| crystal | symmetry | system | method | remark | result | observed |
|---|---|---|---|---|---|---|
| BaSrICl3 | R3m | - | HSE06 | - | hole effective mass (harmonic mean over directions) 1.997 m0; Hill-averaged shear modulus G$_H$ 9.18 GPa; Young's modulus (Voigt–Reuss–Hill average) 23.92 GPa; maximum zone-centre vibrational frequency of the computational cell 183.4 cm-1; Voigt-Reuss-Hill Poisson ratio ν$_{VRH}$ 0.303; polycrystalline longitudinal sound velocity 3.025 km/s | - |
| Ta$_2$CO | P4/mmm, #123 | - | TPSS | doubtful: it includes the strain energy of another functional's geometry | mixing energy relative to TaC and TaO in the Fm-3m structure -42.73 meV per atom | - |
| SrCaW$_2$O$_8$ | I-4, #82 | - | r²SCAN | - | volume 13.8 Å3/atom | - |
| MgRuCuSn | F-43m, #216 | - | r²SCAN | - | wavenumber of the lowest-lying optical phonon at the Brillouin zone centre (negative if imaginary) 118.7 cm-1; electron-phonon coupling constant λ 0.441; electron mean free path at room temperature 6.907 nm | - |
| ScAlSi | I4/mmm | - | PET-OMat-S (machine-learned potential) | - | volume 17.4 Å3/atom | - |
| Mg$_3$SnSe$_4$ | Cmmm, #65 | - | optB88-vdW | - | volume 23.2 Å3/atom | - |
| KRbTe | F-43m, #216 | - | PBEsol | doubtful | hole effective mass (harmonic mean over directions) 2.310 m0 | - |
| Ti3RePd2 | P4/mmm | - | HSE06 | - | formation energy -0.62 eV/atom | - |
| Ca$_2$Au$_3$ | P-3m1, #164 | - | PET-MAD-S 1.6 (machine-learned potential) | - | volume 25.4 Å3/atom | - |
| Zn$_2$Ga$_2$Sn | P-3m1, #164 | - | r2SCAN+rVV10 | - | volume 19.4 Å3/atom | - |
| CdSnAs$_2$ | P-4m2, #115 | ε$_{biax}$ = +2.4% in the (001) plane, all other strains zero | mBJ | - | calculated E$_{gap}$ 0.00 eV | unstrained CdSnAs2 (chalcopyrite, I-42d): band gap 0.26 eV (298 K) |
| Nb$_4$Pt | R-3m, #166 | - | r²SCAN | - | volume 17.3 Å3/atom | - |
| InGa$_3$N$_2$As$_2$ | P3m1, #156 | - | LDA | doubtful: it includes the strain energy of another functional's geometry | formation energy -0.07 eV/atom | - |
| chalcostibite CuSbS$_2$ | - | uniaxial strain ε = +1.2% along [100] | TPSSh | - | calculated lowest direct bandgap 1.500 eV | unstrained CuSbS2 (Pnma): smallest direct gap 1.6 eV (300 K, optical absorption) |
| ZrOHI | R-3m, #166 | lattice parameters set to ThOHI values | MACE-MPA-0+D3(BJ) (machine-learned potential) | without LO-TO splitting | highest-frequency Γ mode without LO–TO splitting 731 cm-1 | - |
| W$_2$Ni | Cmmm, #65 | - | MACE-MPA-0 (machine-learned potential) | - | K$_0$ 280 GPa | - |